Formula & Symmetry & Theory & Remark & Energy of mixing ΔE_mix (reference states: GeSSe and SiSSe, both in space group Cc) [meV per atom] \\
\hline
Ge3S4Se4Si & P1, #1 & r2SCAN+D3(BJ)-ATM & doubtful: it includes the strain energy of another functional's geometry & -1.731 \\